Calculated properties

Calculations on a neutral vacant As site (site 1 of 4) in Ga₃BAs₄ [P1, triclinic] (32-atom supercell, referenced to the pure elements) with PBEsol yield a formation enthalpy of 2.54 eV.